First-principles data

Sr2Ni4GeSi (P-3m1) | r2SCAN | σ_abs/V for a small spherical nanoparticle in water at λ = 400–700 nm: 27 μm²/μm³ | σ_abs/V for a small spherical nanoparticle in water at λ = 700–1350 nm: 6.6 μm²/μm³
CaHf4Pd5 (P4/mmm, tetragonal) | r2SCAN | σ_abs/V for a small spherical nanoparticle in water at λ = 400–700 nm: 32 μm²/μm³ | σ_abs/V for a small spherical nanoparticle in water at λ = 700–1350 nm: 5.2 μm²/μm³
LuNiAl2 (Cmcm, orthorhombic) | r2SCAN | σ_abs/V for a small spherical nanoparticle in water at λ = 400–700 nm: 17 μm²/μm³ | σ_abs/V for a small spherical nanoparticle in water at λ = 700–1350 nm: 4.6 μm²/μm³
YThPt6 (P4/mmm, tetragonal) | r2SCAN | σ_abs/V for a small spherical nanoparticle in water at λ = 400–700 nm: 7.7 μm²/μm³ | σ_abs/V for a small spherical nanoparticle in water at λ = 700–1350 nm: 2.3 μm²/μm³